Crystal & System & Functional & Remark & Result \\
\hline
NH* + O* → OH* + N* on tetragonal WSi$_{2}$ (112), Si-terminated surface & - & optB88-vdW//rev-vdW-DF2 & not checked against measurements; the surface itself rearranges & ΔE$_{rxn}$ (species adsorbed separately) 0.02 eV \\
S on the Si site at the (103)[010] symmetric tilt grain boundary in C11b MoSi$_{2}$ & area per solute atom of 0.99 nm² & RPBE & not checked against measurements & impurity segregation energy at the most favourable site with respect to a substitutional lattice site in bulk MoSi$_{2}$ (negative = exothermic) -0.39 eV \\